Simulation summary

* monoclinic Ge₄S₂SeTe (Pm, #6), (001) plane strained biaxially by +3%: GLLB-SC electron band mass 0.30 m₀